{"compound": "BaSrZnTeO6", "space_group": "F-43m", "method": "r2SCAN+rVV10", "energy of formation [eV per atom]": -2.29}
{"compound": "calcium bismuth copper oxide (Ca7BiCu16O32)", "space_group": "P-4", "method": "r2SCAN+U", "bulk modulus [GPa]": 134}
{"compound": "tungsten rhenium carbide (WRe3C2)", "space_group": "Pmn21", "method": "DFT-r2SCAN", "net moment [μB per atom]": 0.00}
{"compound": "copper tantalum oxide (Cu2Ta4O11)", "space_group": "C2/c", "method": "r2SCAN+U", "shear modulus [GPa]": 49, "Young's modulus [GPa]": 135}
{"compound": "hollandite TiO2", "space_group": "I4/m", "method": "r2SCAN+U", "density [g/cm³]": 3.43, "energy above competing phases [meV/atom]": 65, "experiment": "density 3.46 g/cm³ (hollandite TiO2(H))"}
{"compound": "Al2Sb2Te3Zn3", "space_group": "C2", "method": "DD-r2SCANH with spin-orbit coupling", "excess of the least direct gap over the band gap by DD-r2SCANH [eV]": 0.00}
{"compound": "gallium sulfide (Ga2S3)", "space_group": "C2221", "system": "(310) surface", "method": "DFT-r2SCAN", "surface energy [J/m²]": 0.39}
{"compound": "Ge16MnMoO48Si6", "space_group": "P1", "method": "DFT-r2SCAN", "volume [Å³ per atom]": 13.4}
{"compound": "PrPt2", "space_group": "Fd-3m", "system": "(100) surface", "method": "RPBE", "adsorption energy of CH3 by RPBE [eV]": 0.55}
{"compound": "As3B4P(100) surface", "space_group": "Pmn21", "method": "DFT-r2SCAN", "surface energy [J/m²]": 1.41}
{"compound": "chalcopyrite AgGaSe2", "space_group": "I-42d", "system": "(110) surface, slab: large", "method": "the study of adsorption in HSE06 (starting from r2SCAN's structures)", "adsorption energy of H by HSE06 [eV]": 0.92}
{"compound": "ordered In0.25Ga0.5Al0.25Te", "space_group": "P3m1", "method": "r2SCAN+rVV10", "net moment [μB per atom]": 0.00}
{"compound": "Ca9Ru2O9", "space_group": "I4/mmm", "system": "(114) surface", "method": "DFT-r2SCAN", "work function [eV]": 2.10}
{"compound": "C3H6B5P5O20", "space_group": "P21", "method": "HSEsol", "calculated band gap [eV]": 6.80}
{"compound": "InSbO3", "space_group": "Pnma", "method": "HSE06+D3", "calculated band gap [eV]": 3.26}
{"compound": "Cu16Nb12O48Ta3W", "space_group": "P2", "method": "DFT-r2SCAN", "density [g/cm³]": 5.48, "energy above competing phases [meV/atom]": 54, "cohesive energy [eV/atom]": 5.98, "states at Fermi level [per eV per atom]": 0.15}
{"compound": "Ag24GaO32Si7", "space_group": "R3", "method": "DFT-r2SCAN", "net moment [μB per atom]": 0.13}
{"compound": "B30Cd3Hf11Mg6NaZn", "space_group": "P31m", "method": "DFT-r2SCAN", "net moment [μB per atom]": 0.00}
{"compound": "Cr2C", "space_group": "Pnnm", "method": "DFT-r2SCAN", "volume [Å³ per atom]": 10.6}
{"compound": "Ca2GaN4P", "space_group": "I-4", "method": "DFT-HSE06", "calculated least direct gap [eV]": 5.31, "calculated band gap with spin-orbit coupling [eV]": 5.03}
{"compound": "iron nickel phosphide (FeNiP6)", "space_group": "C2/m", "method": "DFT-r2SCAN", "volume [Å³ per atom]": 14.4}
{"compound": "K3OSb(20-1) surface", "space_group": "Cm", "method": "r2SCAN+rVV10", "remark": "may be polar", "surface energy [J/m²]": 0.29}
{"compound": "Hf4Si3As5", "space_group": "P-42m", "method": "DFT-r2SCAN", "calculated band gap [eV]": 0.00}
{"compound": "SrLaTaO4F2", "space_group": "P-1", "method": "DFT-r2SCAN", "energy of formation [eV per atom]": -3.72}
{"compound": "Al31Bi2Sb15As16", "space_group": "P1", "method": "HSEsol", "calculated band gap [eV]": 0.68}
{"compound": "SrBeSi2S6", "space_group": "I4/mcm", "method": "DFT-HSE06", "calculated least direct gap [eV]": 4.23}
{"compound": "sodium lithium arsenide (NaLi2As)", "space_group": "Fm-3m", "system": "H(i)", "method": "the study of a defect (r2SCAN+rVV10, against HSE06's band edges, with one trapped carrier's self-interaction removed)", "defect's formation energy in mid-gap, under the growth that favours it [eV]": 1.86}
{"compound": "tantalum osmium boride (Ta2OsB2)", "space_group": "Pmmn", "method": "DFT-PBEsol", "bulk modulus [GPa]": 312}
{"compound": "intermetallic Li2Co3Al4", "space_group": "I4/mmm", "method": "DFT-r2SCAN", "bulk modulus [GPa]": 64}
{"compound": "thallium tantalum oxide (TlTaO3)", "space_group": "Pm-3m", "system": "(211) surface", "method": "r2SCAN+rVV10", "ionization potential [eV]": 5.44}
{"compound": "Al3AsS3", "space_group": "Cmc21", "system": "Ge(As)", "method": "the study of a defect (r2SCAN+rVV10, against HSE06's band edges, with one trapped carrier's self-interaction removed)", "defect's formation energy in mid-gap, under the growth that favours it [eV]": 1.05}
{"compound": "lanthanum iridium boride (LaIr3B)", "space_group": "R3m", "method": "DFT-r2SCAN", "net moment [μB per atom]": 0.00}